Computed values

| Crystal | Space group | System | Theory | Result | experiment |
|---|---|---|---|---|---|
| Co2 Cu1 Ni1 | I4/mmm, tetragonal | - | WC | net magnetization 1.0 μB/atom | - |
| hexagonal cadmium telluride(10-10) surface | P6_3mc, hexagonal | slab thickness = 11.8 Å | LDA | conduction band minimum below the vacuum level 4.2 eV | CdTe (F-43m): electron affinity = 4.4 eV (approximate value) |